Relaxed structures from a DFT study of Al on Si's site next to F on C's site in SiC (P63mc)

They can include metastable forms and reference structures, such as a clean host or a free molecule. Learned potentials proposed many of the starting structures, and made any amorphous part.

A periodic cell (AlC79FSi79), relaxed in r2SCAN:
160
Lattice="-6.1558 10.6621 0 7.6947 -2.6655 -10.0771 -12.3115 -5.3311 0" pbc="T T T"
Si -4.617 -2.666 -10.063
Si -6.144 -0.002 -10.068
Si -4.607 2.65 -10.066
Si -1.536 2.665 -10.058
Si -1.519 -2.68 -10.044
Si -3.07 -0.005 -10.032
Si 0.022 -0.012 -10.042
C -6.17 -5.312 -8.218
C -3.068 -5.32 -8.213
C -7.705 -2.655 -8.194
C -4.62 -2.662 -8.179
C -1.532 -2.67 -8.164
C 1.534 -2.667 -8.19
C 4.598 -2.659 -8.217
C -9.24 0.005 -8.191
C -6.162 -0.001 -8.176
C -3.072 -0.003 -8.151
C 0.008 -0.006 -8.163
C 3.075 0.003 -8.19
C -10.784 2.674 -8.201
C -7.697 2.666 -8.192
C -4.618 2.667 -8.174
C -1.541 2.668 -8.171
C 1.534 2.668 -8.188
C -6.155 5.328 -8.186
C -3.079 5.326 -8.191
C -0.006 5.318 -8.215
Si -4.623 -6.175 -7.626
Si -3.08 -3.554 -7.552
Si -6.166 -3.537 -7.567
Si -7.701 -0.882 -7.554
Si 4.613 -0.884 -7.571
Si -9.234 1.779 -7.582
Si -6.157 1.776 -7.552
Si 3.074 1.781 -7.559
Si -7.697 4.443 -7.563
Si -4.617 4.44 -7.552
Si -1.541 4.444 -7.552
Si 1.533 4.445 -7.563
Si -3.091 7.104 -7.57
Si -0.04 7.092 -7.628
Si 0.001 -3.56 -7.548
Si -4.619 -0.886 -7.543
Si -1.536 -0.892 -7.535
Si 1.543 -0.893 -7.548
Si -3.079 1.778 -7.541
Si -0.001 1.777 -7.548
C -12.369 1.766 -5.758
C -10.792 4.5 -5.756
C -7.703 -6.213 -5.676
C -3.087 -3.567 -5.653
C -9.24 -3.547 -5.664
C -6.171 -3.526 -5.683
C -10.778 -0.878 -5.665
C -7.71 -0.869 -5.66
C -4.619 -0.886 -5.652
C 1.536 -0.89 -5.657
C -6.169 1.778 -5.656
C -0.002 1.78 -5.655
C -7.703 4.439 -5.665
C -4.62 4.441 -5.659
C -1.533 4.457 -5.652
C -6.165 7.101 -5.658
C -3.104 7.104 -5.686
C -1.54 -0.895 -5.647
C -9.272 1.802 -5.65
C -3.078 1.783 -5.649
Si -10.856 2.715 -5.385
Si -6.178 -5.291 -5.055
Si -1.584 7.997 -5.057
Si -10.776 -2.659 -5.037
Si -7.705 -2.65 -5.039
Si -4.622 -2.665 -5.035
Si -1.548 -2.677 -5.032
Si -12.302 0.025 -5.039
Si -9.249 0.008 -5.029
Si -6.158 0 -5.034
Si -3.076 0.002 -5.032
Si -0.002 -0.001 -5.034
Si 3.072 0.005 -5.039
Si -7.702 2.673 -5.026
Si -4.62 2.667 -5.033
Si -1.536 2.677 -5.033
Si -9.247 5.308 -5.04
Si -6.159 5.326 -5.036
Si -3.082 5.335 -5.036
Si -4.631 7.993 -5.039
F -11.302 2.965 -3.769
C -9.241 -5.326 -3.152
C -7.701 -2.647 -3.152
C -13.958 2.628 -3.195
C -12.327 5.436 -3.193
C -4.652 7.992 -3.153
C -10.77 -2.651 -3.15
C -4.603 -2.671 -3.149
C -9.196 -0.008 -3.145
C -6.133 -0.015 -3.147
C -3.064 0.005 -3.146
C -0.004 -0.003 -3.149
C -12.249 0.096 -3.14
C -7.656 2.636 -3.14
C -4.605 2.659 -3.148
C -1.519 2.694 -3.147
C -9.279 5.225 -3.142
C -6.163 5.315 -3.149
C -3.079 5.324 -3.15
C -7.716 7.965 -3.147
Si -10.775 -4.439 -2.524
Si -7.697 -4.419 -2.531
Si -9.224 -1.776 -2.517
Si -6.145 -1.789 -2.519
Si -3.078 -1.78 -2.523
Si -12.286 -1.728 -2.522
Si -13.854 0.911 -2.524
Si -7.656 0.866 -2.511
Si -4.604 0.885 -2.521
Si -1.528 0.903 -2.524
Si -15.422 3.544 -2.534
Si -6.138 3.544 -2.511
Al -12.467 3.641 -2.501
Si -3.073 3.558 -2.524
Si -10.786 6.204 -2.523
Si -7.721 6.169 -2.521
Si -4.623 6.216 -2.522
Si -6.177 8.871 -2.524
Si -10.634 0.923 -2.403
Si -9.187 3.416 -2.402
C -10.77 -4.44 -0.63
C -12.305 -1.766 -0.63
C -9.22 -1.778 -0.624
C -6.15 -1.784 -0.623
C -13.845 0.89 -0.623
C -7.686 0.883 -0.614
C -4.617 0.889 -0.63
C -1.538 0.895 -0.632
C -12.285 3.536 -0.559
C -6.149 3.549 -0.618
C -15.386 3.551 -0.629
C -3.08 3.56 -0.632
C -13.842 6.212 -0.627
C -10.768 6.208 -0.622
C -7.699 6.205 -0.63
C -4.62 6.22 -0.626
C -9.234 8.882 -0.63
C -6.159 8.883 -0.63
C -10.751 0.869 -0.546
C -9.205 3.545 -0.543
Si -10.763 -2.658 -0.017
Si -7.686 -2.675 0
Si -6.15 -0.007 0.001
Si -3.083 0.002 -0.02
Si -0.001 0.002 -0.019
Si -4.612 2.665 -0.001
Si -1.542 2.677 -0.022
Si -15.385 5.328 -0.011
Si -6.157 5.327 -0.001
Si -3.078 5.337 -0.006
Si -10.769 7.986 -0.003
Si -7.698 7.984 -0.02
Si -4.616 7.997 -0.008
